compound, space group, theory, resistivity from phonons at 300 K (in the basal plane) [μΩ cm], resistivity from phonons at 300 K (along c) [μΩ cm], electron-phonon coupling constant λ, electrons' mean free path at 300 K [nm]
Li2Zn3Al, R-3m, DFT-r2SCAN, 12.18, 11.42, 0.380, 11.96